Calculated properties

amorphous SiO2, Cl on O's site, mean over sites, Fermi level at the valence band's top, against Cl2 molecules and O2 molecules | HSE06 hybrid DFT (remark: this method failed its lab check; a learned potential made the glass; HSE06 spreads holes too much in silica; the carrier often lies away from the defect) | ΔH_f of the defect, charge state 0 5.47 eV
non-crystalline GeO2, substitutional Si impurity at the Ge site, avg. over sites, E_F = 0 at the VBM, Δμ_Si = Δμ_Ge = 0 relative to the elements | r2SCAN meta-GGA (remark: the same calculation in HSE06 failed its lab check; a learned potential made the glass; only 3 of 6 sites gave a value) | ΔH_f of the defect, charge state -1 0.65 eV
amorphous AlN, Zr on Al's site, mean over sites, Fermi level at the valence band's top, against ω-Zr and fcc Al | r2SCAN meta-GGA (remark: the same calculation in HSE06 failed its lab check in oxides; a learned potential made the glass) | ΔH_f of the defect, charge state +1 -1.02 eV | ΔH_f of the defect, charge state 0 1.28 eV | ΔH_f of the defect, charge state -1 3.84 eV
non-crystalline Si2N2O, substitutional As impurity at the O site, site average, Fermi energy at the valence band edge, referenced to orthorhombic black As and O2 molecules | r2SCAN meta-GGA (remark: the same calculation in HSE06 failed its lab check in oxides; a learned potential made the glass) | ΔH_f of the defect, charge state +1 6.13 eV | ΔH_f of the defect, charge state 0 6.88 eV | ΔH_f of the defect, charge state -1 8.44 eV
non-crystalline In2O3, substitutional Sb impurity at the In site, mean over sites, Fermi level at the valence band's top, against rhombohedral Sb and tetragonal In | r2SCAN meta-GGA (remark: the same calculation in HSE06 failed its lab check; a learned potential made the glass) | ΔH_f of the defect, charge state +2 -2.22 eV | ΔH_f of the defect, charge state 0 1.56 eV
amorphous Al2O3, interstitial F, mean over sites, Fermi level at the valence band's top, against F2 molecules | r2SCAN meta-GGA (remark: the same calculation in HSE06 failed its lab check; a learned potential made the glass) | ΔH_f of the defect, charge state 0 -1.18 eV | ΔH_f of the defect, charge state -1 -1.01 eV
amorphous MgAl2O4, interstitial B, mean over sites, Fermi level at the valence band's top, against α-rhombohedral B | r2SCAN meta-GGA (remark: the same calculation in HSE06 failed its lab check; a learned potential made the glass) | ΔH_f of the defect, charge state +3 -5.97 eV | ΔH_f of the defect, charge state +2 -2.46 eV | ΔH_f of the defect, charge state +1 0.07 eV
non-crystalline HfSiO4, substitutional Ba impurity at the Hf site, site-averaged value, E_F = E_v, elemental references Ba (A2, bcc) and Hf (A3, hcp) | r2SCAN meta-GGA (remark: the same calculation in HSE06 failed its lab check; a learned potential made the glass) | ΔH_f of the defect, charge state 0 4.89 eV | ΔH_f of the defect, charge state -1 6.15 eV | ΔH_f of the defect, charge state -2 6.95 eV